When ZrBi2 in Pnnm (r2SCAN-relaxed structure, c < a < b) is calculated with PBEsol + Boltzmann transport with a constant mean free path (remark: the same calculation in r2SCAN missed its lab check; without dispersion, so weakly bound layers or chains may lie too far apart; the mean Hall coefficient's sign depends on the scattering that is assumed; so anisotropic that a polycrystal's value can lie far from the mean), the ordinary R_H (B ∥ a, B → 0, 295 K) is 36.1 ×10⁻¹⁰ m³/C, the weak-field ordinary Hall coefficient at 295 K with the magnetic field along the b axis is -4.02 ×10⁻¹⁰ m³/C, the low-field ordinary Hall coefficient R_H at 295 K for B ∥ c is -15.3 ×10⁻¹⁰ m³/C and the orientationally averaged weak-field ordinary Hall coefficient at 295 K is 5.60 ×10⁻¹⁰ m³/C. When the gas-phase reaction Hdmap → CH3C(CH2)OH + HN(CH3)2 (Hdmap: 1-dimethylamino-2-propanol) is calculated with PBE0-D3(BJ) (remark: not checked against measurements), the ΔH_rxn at 298 K is 67.8 kJ mol⁻¹ and the entropy of reaction at 298 K and 1 bar is 180 J/(mol K). We ran rev-vdW-DF2//r²SCAN+rVV10 on the reaction HfCp(NMe2)3 → C11H22HfN3* + H* (by C-H scission; HfCp(NMe2)3 = (cyclopentadienyl)tris(dimethylamido)hafnium) at a full inhibitor layer of aniline (bound by aniline → C6H6N* + ½ H2; 2.0 per nm²), less one molecule per cell, on pristine W(110) (1.48 nm² surface unit cell) (remark: not checked against measurements; an unconfirmed saddle) and found that its apparent barrier (transition state vs. separated reactants) is -1.22 eV, its barrier height measured from the adsorbed state is 0.71 eV and its TS energy on the inhibited surface relative to that on the uninhibited surface, each at its best site is 1.45 eV. When the gas-phase reaction Ti(C5Me5)(OMe)3 → Ti(C5Me5)(OMe)2 + OMe is calculated with r²SCAN-D4//PBE0-D3(BJ) (remark: not checked against measurements), the bond dissociation energy at 298 K (as an enthalpy) is 361.6 kJ mol⁻¹. We ran ωB97M-V//r²SCAN+rVV10 on ClF3 on Si(100)-(2×1) with each dimer atom capped by a single F (not dissociated, surface concentration 0.85E14 cm-2) (remark: not checked against measurements; at best metastable, as a reacted form is lower in r2SCAN+rVV10) and found that its energy of adsorption, negative when adsorption is favorable is -0.56 eV. When a single Pd adatom on one layer of pseudomorphic Pd on Cu(111) is calculated with r²SCAN+rVV10 (remark: this method missed its lab check on metal adatoms; the adatom is metastable, as it's lower once it enters or rearranges the surface; the added element's arrangement is assumed), the energy change on adsorbing an isolated atom on the surface (negative if bound) is -3.226 eV. When the C_O–H_i center in beta-Ga2O3 in C2/m (charge +1, at a 3-fold site of O, C1 symmetry, local vibrational mode: the 2nd highest of 4, a bend or wag of H across its bond to O) is calculated with r²SCAN, the harmonic frequency shift on replacing the defect's hydrogen with deuterium is -376.5 cm-1, the harmonic H/D frequency ratio with the defect's H replaced by D is 1.382 and the harmonic wavenumber shift Δν for ¹⁸O-for-¹⁶O substitution at one oxygen atom 1.04 Å from the defect's hydrogen is -1.9 cm-1. We ran r²SCAN-D4//ωB97X-D3(BJ) on the pre-reaction complex of the gas-phase ligand exchange RhCl(PF3)2 + SiH2Cl2 → RhH(PF3)2 + SiHCl3 (singlet spin state) (remark: not checked against measurements) and found that its ΔH(298 K) relative to separated reactants is -88.7 kJ mol⁻¹. We ran scalar-relativistic r²SCAN on a pair of neutral Ni and Pt atoms in vacuum (ΔE = E_pair − ΣE_atom, lowest electronic state identified) (remark: not checked against measurements) and found that its V(r = 0.8 Å) is 430.0 eV and its V(r = 0.9 Å) is 253.9 eV. When rutile TiO2 with 2 Ti replaced by Al and 1 oxygen vacancy in a supercell of 16 formula units (lowest arrangement found, (001) film clamped to the lattice of RuO2, space group Fmm2) is calculated with r²SCAN+rVV10 (remark: not checked against measurements; the rutile cell can't hold a distortion that may lower it), the Ti-site ECoN is 5.6, the maximum displacement d_max of Ti from its ideal site is 0.41 Å and the maximum displacement d_max of O from its ideal site is 0.21 Å. We ran r²SCAN+rVV10 on the polar o-phase of HfO2 (Pca2₁) ((011) film, -3% biaxial strain, homogeneous switching with exchange of the polar and spacer layers) and found that its mean anion displacement relative to the cations is 0.604 Å and its effective charge of an anion over its travel is -1.99 e. We ran ωB97M(2) with measured sublimation enthalpies on the reaction Mo((CH3)3CN)2(N(CH3)2)2(g) + 6 HCHO(g) → Mo(s) + 4 C2H2(g) + 4 HCN(g) + 6 CO(g) + 15 H2(g) (remark: the same calculation in ωB97M-V missed its lab check) and found that its enthalpy change of the reaction at 298 K is 16.68 eV. When As on Ge's site next to a vacancy of O in rutile GeO2 in P42/mnm (charge +1, atom: Ge with 5 O at 1.79 to 1.89 Å, 2.1 Å from the defect) is calculated with PBEsol ΔSCF on r²SCAN geometries (remark: such values missed their lab check), the ΔE_B(Ge 2p) relative to the perfect crystal is 0.48 eV. We ran scalar-relativistic PBE0 on a pair of neutral Cl and Ti atoms in vacuum (b = 0 trajectory on the lowest electronic state found, as a function of relative translational energy) (remark: not checked against measurements) and found that its internuclear separation at closest approach for E = 1000 eV is 0.4657 Å and its internuclear separation at closest approach for E = 3000 eV is 0.3045 Å. When V_O in MgO in Fm-3m (charge +1, spin 1/2, about Oh symmetry, nucleus: Mg with 6 O at 2.09 to 2.14 Å, 2.91 Å from the atom with the most spin, mean of 24 alike) is calculated with DD-PBE0 on HSE06 geometries (remark: the isotropic part lacks core polarization), the ²⁵Mg isotropic hyperfine coupling constant is -0.36 MHz and the anisotropic ²⁵Mg hyperfine coupling constant b (A∥ = a + 2b) is -0.05 MHz. When InP (F-43m) with 6.25% of the In atoms replaced by Cd (1.2×10²¹ cm⁻³) (neutral dopants in a periodic supercell, lattice constants fixed at the undoped r2SCAN+rVV10 values, without SOC) is calculated with r²SCAN (remark: the same calculation in HSE06 missed its lab check), the computed host band gap change from the same number of free holes alone (jellium countercharge, no dopant atoms) is 0.024 eV, the optical gap widening in a charged cell of the undoped host with as many holes and a uniform negative background is 0.541 eV, the optical effective mass for the same hole doping modelled by a uniform neutralising background instead of dopants is 0.547 m0 and the unscreened plasma energy of the undoped host at the same hole concentration with a jellium background is 1.76 eV.